LaScAs (space group P4/nmm)
functional: r2SCAN+rVV10
elastic modulus c66: 46.9 GPa

amorphous Ga16Se84
functional: r2SCAN
static dielectric constant ε0: 11.225

CdO (space group P3m1)
functional: HSE06 with spin–orbit coupling
undoped a-axis Seebeck coefficient at 600 K: -707 uV/K
undoped a-axis Seebeck coefficient at 900 K: -466 uV/K
intrinsic Seebeck coefficient along the c axis at 600 K: -835 uV/K
intrinsic Seebeck coefficient along the c axis at 900 K: -555 uV/K

Cu₂ZnHfS₄ (space group No. 121)
functional: r2SCAN
√⟨u²⟩ per Cartesian component for Cu at 298 K: 0.140 Å
√⟨u²⟩ per Cartesian component for Zn at 298 K: 0.120 Å
√⟨u²⟩ per Cartesian component for Hf at 298 K: 0.099 Å
√⟨u²⟩ per Cartesian component for S at 298 K: 0.108 Å

LaAuSb₂ (space group No. 129), free carriers (electrons)
functional: r2SCAN with spin–orbit coupling
remark: The undoped crystal's own electrons and holes change the coefficient by 10 μV/K or more up to 10²¹ per cm³ at 300 K, up to 10²¹ at 600 K and up to 10²¹ at 900 K, and the second set's often at heavier doping and lower temperature too. Those values hang on the overlap, and on giving electrons and holes the same relaxation time. r2SCAN can close a real gap. HSE06 gives these bands no gap
S (600 K, doping 1e+18 cm⁻³): -20 uV/K
S (600 K, doping 1e+19 cm⁻³): -20 uV/K
S (600 K, doping 1e+20 cm⁻³): -19 uV/K

Ta₆Nb₃Au (space group No. 11)
functional: r2SCAN
Vzz at the Au nucleus: 6.60 ×10²¹ V/m²
quadrupole asymmetry parameter for gold: 0.04
magnitude of the Au quadrupole coupling constant: 87.3 MHz
highest nuclear quadrupole resonance frequency of gold: 43.6 MHz

RbHgCl₂F (space group No. 11)
functional: r2SCAN+rVV10
magnitude of the Hg quadrupole coupling constant: 335 MHz
highest nuclear quadrupole resonance frequency of mercury: 182 MHz

Mg₃Co₇B₂ (space group No. 166)
functional: r2SCAN with spin–orbit coupling
magnetic anisotropy constant K: -0.31 MJ/m³
magnetocrystalline anisotropy (MCA): -0.040 meV per magnetic atom

Y3WB7 (space group Cmcm), electrons
functional: HSE06 with spin–orbit coupling
peak thermoelectric power factor per relaxation time at 300 K: 9.3 ×10¹⁰ W/(m K² s)

ZnAu₂F₈ (space group No. 14), H interstitial
functional: r2SCAN with HSE06 band edges
E_CBM - E(0/-1): 0.40 eV

amorphous gallium-antimony-selenium (24 at.% Ga, 9 at.% Sb and 67 at.% Se)
functional: r2SCAN with HSE06's shift
theoretical Tauc bandgap Eg: 1.714 eV
refractive index n at λ = 1550 nm: 2.661

Rb₃UF₇ (space group No. 8)
functional: r2SCAN+U
Rb rms displacement from equilibrium along a, ⟨u_a²⟩^(1/2), at 298 K: 0.144 Å
root-mean-square displacement of rubidium atoms along b at 298 K: 0.157 Å
298 K rms displacement ⟨u_c²⟩^(1/2) of rubidium atoms: 0.160 Å
U rms displacement from equilibrium along a, ⟨u_a²⟩^(1/2), at 298 K: 0.113 Å
root-mean-square displacement of uranium atoms along b at 298 K: 0.127 Å
298 K rms displacement ⟨u_c²⟩^(1/2) of uranium atoms: 0.122 Å

Ti₃IrN (space group No. 74)
functional: r2SCAN
Vzz at the Ir nucleus: -8.30 ×10²¹ V/m²
quadrupole asymmetry parameter for iridium: 0.01
magnitude of the Ir quadrupole coupling constant: 164 MHz
highest nuclear quadrupole resonance frequency of iridium: 81.9 MHz

perovskite barium tin oxide, K substitutional on Ba, in the growth that favours it most
functional: r2SCAN with HSE06 band edges
remark: further charges may be stable
formation energy (EF = Eg/2): 1.03 eV

interface between CuTe and AlGaN₂ (0001)
functional: r2SCAN
interfacial energy: 1.17 J/m2

InTaO₄ (110) (P2/c) covered by CaPtO₃ (110) (Cmcm)
functional: r2SCAN+rVV10
interface separation energy: 2.67 J/m2
interfacial dipole: -0.50 eV

single-layer MoSSe (Se side down) on an Ir (110) electrode
functional: r2SCAN+rVV10
E_vac(with sheet) − E_vac(without sheet): 0.288 eV

orthorhombic vanadia (space group No. 59), Mo substitutional on vanadium, in the growth that favours it most
functional: r2SCAN+rVV10 with HSE06 band edges
remark: further charges may be stable
defect formation energy ΔHD,q (q = +1, EF = EV): -2.25 eV
defect formation energy ΔHD,q (q = 0, EF = EV): 0.47 eV

Ba₂Y₂O₅ (space group No. 12), K substitutional on Ba, in the growth that favours it most
functional: r2SCAN with HSE06 band edges
defect formation energy ΔHD,q (q = 0, EF = EV): 0.85 eV

Ag2Ga2TeS3 (space group C2)
functional: r2SCAN
Ag rms displacement from equilibrium along a, ⟨u_a²⟩^(1/2), at 298 K: 0.174 Å
root-mean-square displacement of silver atoms along b at 298 K: 0.192 Å
298 K rms displacement ⟨u_c²⟩^(1/2) of silver atoms: 0.155 Å
Ga rms displacement from equilibrium along a, ⟨u_a²⟩^(1/2), at 298 K: 0.106 Å
root-mean-square displacement of gallium atoms along b at 298 K: 0.110 Å
298 K rms displacement ⟨u_c²⟩^(1/2) of gallium atoms: 0.110 Å

BaMgIrO₆ (space group No. 149), Mössbauer hyperfine parameters of 193Ir
functional: r2SCAN
QS(Ir): -5.49 mm/s
Vzz at the Ir nucleus: -35.5 ×10²¹ V/m²
quadrupole asymmetry parameter for iridium: 0.13

Mg₄Pd₂PtAu (space group No. 166)
functional: r2SCAN
Vzz at the Au nucleus: 1.20 ×10²¹ V/m²
quadrupole asymmetry parameter for gold: 0.00
magnitude of the Au quadrupole coupling constant: 15.9 MHz
highest nuclear quadrupole resonance frequency of gold: 7.93 MHz

rhombohedral LaOF (space group R-3m), F vacancy, in the growth that favours it most
functional: r2SCAN with HSE06 band edges
formation energy (EF = Eg/2): -1.01 eV

dicalcium stannate (space group No. 55), Cl substitutional on O, site 4g at 0.23 0.05 0, in the growth that favours it most
functional: r2SCAN with HSE06 band edges
formation energy (EF = Eg/2): 0.86 eV